Calculated properties

reaction CoCp(CO)* → Co(CO)* + (Cp)* on Co/Si-terminated CoSi2(110) | harmonic transition-state theory on r2SCAN+rVV10//rev-vdW-DF2 (remark: the same calculation in rev-vdW-DF2 missed its lab check on barriers; the path may rise further; only an estimate, as no saddle converged) | log10 of the forward rate constant in s⁻¹ (200 °C): -5.7 | log10 of the forward rate constant in s⁻¹ (300 °C): -2.4 | log10 of the forward rate constant in s⁻¹ (400 °C): 0.0 | log10 of the backward rate constant in s⁻¹ (300 °C, per site at unit coverages): -9.0
NH3* → NH2* + H* on Ru(0001) with 3.1 Me-amd per nm², 1.59 nm² cell, Me-amd: N,N'-dimethylacetamidinate | harmonic transition-state theory on r2SCAN+rVV10//rev-vdW-DF2 (remark: the same calculation in rev-vdW-DF2 missed its lab check on clean surfaces' barriers) | log10 of the forward rate constant in s⁻¹ (200 °C): 1.5 | log10 of the forward rate constant in s⁻¹ (300 °C): 3.5 | log10 of the forward rate constant in s⁻¹ (400 °C): 5.0 | log10 of the backward rate constant in s⁻¹ (300 °C, per site at unit coverages): -1.9 | log10 of the reaction probability per collision from the gas (300 °C, if the layer doesn't block it): -7.3